## AlB2Cr2 MAB phase
r²SCAN results
bulk modulus K: 207 GPa